When C15 CaAl2 (Fd-3m) is calculated with PW91 (remark: doubtful: it includes the strain energy of another functional's geometry), the energy of formation is -0.36 eV per atom. In the lab, it shows a formation enthalpy of -100 kJ/mol.

We ran PBE on HgZn3Se4 (Cm) and found that its energy of formation is -0.53 eV per atom.

When SbVS4 (P-6m2) is calculated with PBE+D3(BJ), the energy of formation is -0.40 eV per atom.

When rutile-type ZrO2 (P42/mnm) is calculated with RPBE (remark: doubtful: it includes the strain energy of another functional's geometry), the energy of formation is -3.17 eV per atom. When ZrO2 (phase not stated) is measured, the formation enthalpy is -1090 kJ/mol (298 K).

We ran SevenNet-l3i5 (machine-learned potential) on PdNi2Sn (Fm-3m) and found that its energy of formation is -0.23 eV per atom.

We ran r2SCAN+D3(BJ) on B1 germanium carbide and found that its energy of formation is 1.20 eV per atom.

When PdPtGe2 (P4mm) (initial symmetry P4mm) is calculated with PBEsol, the energy of formation is -0.45 eV per atom.

We ran LDA on Mg2SSe (Ima2) and found that its energy of formation is -1.39 eV per atom.